First-principles data

single Pt adatom on the diamond(111)–H surface at full termination, one H per top C site by r2SCAN+rVV10 (remark: this method missed its lab check on barriers; it has partly or wholly broken a bond of the surface) => ΔE_hop, easy direction 1.733 eV
antipolar orthorhombic (Pbca) HfO2 with Gd on 12.5% of the cation sites and compensating vacancies on 3.12% of the O sites, clamped to the polar phase's (111) plane at +2% biaxial strain, in its own lowest orientation, one quasi-random Hf28Gd4O62 cell by DFT (r2SCAN) (remark: not checked against measurements) => relative energy with respect to the ferroelectric Pca2_1 film -8.1 meV per formula unit
HfZrO4 (Pc), Sc on Hf's site next to Ta on Hf's site, polar orthorhombic phase, Hf and Zr in alternate (001) planes, charge +1, spin 1/2, about C1 symmetry, nucleus: O with 2 Hf at 2.04 to 2.22 Å and 1 Zr at 2.15 Å, 2.56 Å from the atom with the most spin by r2SCAN on HSE06 geometries => ¹⁷O quadrupolar coupling constant C_Q 2.01 MHz, Voronoi atomic spin population ρ 0.126 electrons
amorphous oxide with a metal composition of In:Ga:Zn = 1:1:2, nearest metal to an H on metal at an O vacancy holding two H (charge +2) by LAK ΔSCF on r2SCAN geometries (remark: not checked against measurements; a learned potential made the glass; some sites include a lasting rearrangement of the glass) => site-to-site variation (1σ) in the Zn 2p core-level shift across the 6 sites where the atom in question is Zn 0.21 eV
gaseous Sc(OH)(OiPr)2, name: hydroxodiisopropoxoscandium by PBE0-D3(BJ)//ωB97X-D3(BJ) (remark: not checked against measurements) => ionisation energy (vertical) 8.90 eV, adiabatic ionization energy 8.54 eV, EA_adiab 0.35 eV, vertical detachment energy of the anion 0.64 eV
α-cristobalite SiO2(101) at a hydroxyl coverage of 4.9 nm⁻² (one OH per silanol Si), reaction O-AlMe2* + MeOH → O-AlMe(OMe)* + CH4 (co-reactant's ligand exchange; following O-H* + AlMe3 → O-AlMe2* + CH4; the grafted Al is bonded to one O and one OH of the surface), slab area 1.63 nm² per cell by HSE06-D3(BJ)//r2SCAN+rVV10 (remark: not checked against measurements) => reactant adsorption energy (negative if bound) -0.98 eV, reaction energy from separated reactants to separated products -0.98 eV, overall reaction energy at the most favourable site found (isolated reactants → isolated products) -1.81 eV, ΔE_rxn from separated reactants to products still adsorbed on the surface -1.26 eV, ΔE_des (gaseous product) 0.28 eV
IrCl(CO)3 adsorbed on Ir(111) with an Si precoverage of 7.8 nm⁻², cell cross-section 1.03 nm^2 by rev-vdW-DF2 (remark: a bond is so stretched that an adsorbate may be little more than its pieces; it may split as it lands) => maximum Ir-C bond length within the adsorbate 2.15 angstrom, maximum C-O bond length within the adsorbate 1.33 angstrom
CH2CH2I adsorbed on Rh(111) already carrying 9.9 CO adsorbates per square nanometre, cell cross-section 1.01 nm^2 by rev-vdW-DF2 => minimum bond length from adsorbed-species carbon to surface rhodium 2.19 angstrom, minimum bond length from adsorbed-species iodine to surface rhodium 2.70 angstrom, C–H bond distance in the adsorbate 1.09 angstrom, C–C bond length in the adsorbate 1.47 angstrom, C–I bond distance in the adsorbate 2.26 angstrom
a Ga dangling bond (backed by two As and one O) with Si in place of the Ga near the interface of Al2O3 on Ga-terminated GaAs(001), 0.7 Å into the GaAs from interface 1, the upper cation-terminated (001) face of GaAs against Al2O3 by hybrid DFT (HSE06) (remark: one site in one model; shallow levels aren't counted; the defect moves or rebonds away from this site) => thermodynamically stable charge state for E_F at the GaAs valence band maximum 2 e, q(E_F = E_CBM), GaAs 0.00 e
reaction RuCp2* → Ru(Cp)* + (Cp)* on Al-terminated RuAl(100) precovered with 16.1 H per nm², cell cross-section 1.61 nm^2 by optB88-vdW//rev-vdW-DF2 (remark: the same calculation in rev-vdW-DF2 missed its lab check on clean surfaces' barriers; the saddle is mainly another motion than the bond's breaking) => barrier height from the adsorbed reactant to the transition state 1.32 eV
beta-Ga2O3 (C2/m), Fe on Ga's site next to Zn on Ga's site, charge +1, spin 3/2, on the Ga site with 4 O at a mean 1.84 Å and the Ga site with 6 O at a mean 2.00 Å, about C1 symmetry, nucleus: Fe with 6 O at 1.72 to 2.00 Å, part of the defect and with the most spin by hybrid DFT (HSE06) (remark: transition-metal guests' couplings missed their lab check; the ground state is unsure; the orbital term is left out, and may be large) => isotropic component of the ⁵⁷Fe A tensor -13.8 MHz, anisotropic ⁵⁷Fe hyperfine coupling constant b (A∥ = a + 2b) 1.15 MHz
pristine (10-10)-oriented slab of wurtzite-phase ZnO, C atom (in C2H6N; bonded to 3 H and N; one of 2 alike) of the adsorbed product of the step ZrCp(NMe2)3 → Zr(C5H5)(NMe2)2* + NMe2*, adsorbed at a surface density of 0.75 × 10¹⁴ per cm² by PBEsol ΔSCF on r2SCAN+rVV10 geometries (remark: not checked against measurements; the product may have lower forms) => C 1s core-level shift relative to C bonded to 3 H and N in gas-phase ZrCp(NMe2)3 -0.70 eV
amorphous oxide with a metal composition of In:Ga:Zn = 2:1:2, O atom (bonded to 3 In and 1 Zn; 3.19 Å from the defect) at interstitial H (charge -1; as a hydroxyl; nearest metals Zn at 2.5 Å, In at 2.7 Å, In at 2.8 Å, In at 3.0 Å and Zn at 3.1 Å) by DFT (r2SCAN) (remark: not checked against measurements; a learned potential made the glass; metals trap two of the electrons, and in HSE06 such forms are almost never as stable as charge +1; includes a lasting rearrangement of the glass; without the cell's charged background, about 0.2 eV higher per unit of positive charge; with the core hole its sign may differ) => O 1s binding energy shift without final-state effects, relative to the O average in the defect-free film -0.07 eV, initial-state O 1s core-level binding energy shift relative to the same atom in the defect-free structure 0.19 eV
NbSi2 (P6222), O trapped at a vacancy of Nb, O next to 3 Si, including the vacancy's formation, O taken from H2O with release of H2, removed Nb referred to the pure element by DFT (r2SCAN) (remark: not checked against measurements) => solution energy without ZPE correction 4.47 eV, ZPE-corrected solution energy 4.25 eV
As vacancy in the interfacial region between Al2O3 and the In-terminated InAs(001) substrate, InAs side of interface 1 (upper cation-terminated (001) face, against Al2O3), 5.1 Å deep, coordinated by 4 In by DFT (r2SCAN) (remark: one site in one model; one charge is only metastable; the defect moves or rebonds away from this site; the same calculation in HSE06 missed its lab check) => E_t − E_v (-1/-3), InAs 0.85 eV, E_t − E_v (-2/-3), InAs 0.84 eV
C on Si's site near the interface of SiO2 on 4H-SiC(1-100), 0.3 Å into the 4H-SiC from interface 2, at a site bonded to 3 C + 1 O by hybrid DFT (HSE06) (remark: one site in one model; shallow levels aren't counted; includes a wider rearrangement of the stack) => stable charge state at the VBM of 4H-SiC 2 e, stable charge state for E_F at the 4H-SiC conduction band minimum 0.00 e
isolated Ta adatom on the clean (010) surface of NiSi (space group Pnma, shortest axis b) by r2SCAN+rVV10 (remark: this method missed its lab check on metal adatoms; a lower site may have been missed; probably depends on the cell's size; the thin slab distorts; the surface is metastable, as it has a lower form; one such structure, met by chance) => E_ads (free-atom reference) after it has entered or rearranged the surface -7.894 eV
P substituting for Al at the coincidence interface of NiAl(110) with two sheets of graphene, substituting on the most compressed Al site, one solute atom per 1.04 nm², matched at 9:20 surface cells, rotated by 30°, graphene strained by 0.8% and -1.2% by r2SCAN+rVV10 (remark: not checked against measurements; an idealized interface, with no sites tried inside the graphene) => E_seg relative to a substitutional site in bulk NiAl (negative if bound) -0.44 eV
rutile tin(IV) oxide, substitutional silver on the tin site, net magnetization 0 μB (q = +1), 1 μB (q = 0) by DD-r2SCAN (remark: a lower electronic state was found; such values missed their lab check) => E_em for electron capture at q = +1 (vertical, if radiative) 1.80 eV, vertical optical transition energy for electron ionization at q = 0 3.62 eV, vertical transition energy for radiative hole capture, initial charge state 0 0.37 eV, vertical photoionization energy for hole emission from charge state +1 2.19 eV
hydrogen-passivated germanium (001) surface with 2×1 periodicity, neutral Se atom on Ge's site, periodic surface cell, 1.28 nm² by RPBE//r2SCAN+rVV10 (remark: r2SCAN+rVV10 missed its lab check) => segregation energy from layer 9 to layer 2, negative if favorable -0.28 eV, E_seg(9→3), inter-row site, negative = favourable -0.14 eV, energy of the atom in the fourth layer between the dimer rows relative to the ninth layer -0.14 eV, layer-9-to-layer-4 segregation energy, beneath-dimer-row position, negative values favour segregation 0.15 eV, ΔE_seg (L9 → L6), <0 favourable 0.01 eV, segregation energy from the 9th atomic layer to the surface layer, with the displaced H of that site given off as ½ H2, negative if favorable -1.29 eV
hexagonal cobalt metal (Co) (No. 194), freestanding 0.79-nm-thick (0001)-oriented thin film, 4 layers of atoms, upper face decorated with ordered hydrogen adatoms (9.6 nm⁻²), J ∥ [1-100], T = 300 K by r2SCAN on rescaled PBEsol geometries (remark: not checked against measurements) => ballistic conductance per unit width 9.18 G₀/nm, ballistic conductance normalised to cross-sectional area 0.889 ×10¹⁵ S/m², (G_bal/A)/(G_bal/A)_bulk 0.864, CRTA conductivity divided by the bulk value at identical τ 0.870, G↑/(G↑ + G↓) in the ballistic limit (↑ = majority spin) 53 %
(001) face of monoclinic HfO2, reconstructed while bare and then modified by O-to-S exchange at 0.9 per nm², recoil ejection of HfS from the surface, collective outward surface-normal recoil of 21.61 eV on HfS with its co-shared ligands, 5 Hf-O and 2 S-Hf substrate bonds, Hf 0.88 Å below the highest atom, 1.06 nm² cell, 0 K, one trajectory, ejecta = kicked atoms and ligands that came along, less those that separated by r2SCAN molecular dynamics => vertical rise of the escaping fragment at 118.75 fs 3.53 angstrom, vertical rise of the escaping fragment at 155.43 fs 4.01 angstrom, vertical rise of the escaping fragment at 198.06 fs 4.51 angstrom, vertical rise of the escaping fragment at 242.65 fs 5.03 angstrom
clean W(110), surface W atom (bonded to H and 10 W, and to Ta of the adsorbate; 0.1 Å above the adsorbate-free surface's top heavy atom) beside intact adsorbed Ta(NMe2)5, adsorbed at a surface density of 0.88 × 10¹⁴ per cm² by r2SCAN on r2SCAN+rVV10 geometries (remark: partly dissociated, with a bond stretched by over 18%; at best metastable, as a reacted form is lower) => ground-state Bader charge of W 0.00 e, Bader charge of W with the core hole (hole charge included) -0.59 e
threefold-coordinated N with a dangling bond (bonded to three Ga) near the Al2SiO5/GaN(0001) interface, 1.1 Å into the GaN from interface 2, the N face, (000-1), of GaN against Al2SiO5, total charge 0, reaction: N-H + H′2 → N-H′ + HH′ by HISS (remark: one path at one site in one model; not checked against measurements) => E(initial) w.r.t. isolated passivated site (q = 0) + gas-phase H2 1.09 eV, E_TS − [E(neutral passivated site) + E(H2, gas)] 2.75 eV, E_FS relative to isolated neutral passivated site + H2(g) 1.09 eV